At the DFT-r2SCAN level, Dy1 F6 K3 in No. 189 (remark: 4f moments left out) shows a net magnetic moment μ of 0.00 Bohr magnetons per atom. At the DFT-r2SCAN level, beta-lithium phosphate shows a net magnetic moment μ of 0.00 Bohr magnetons per atom.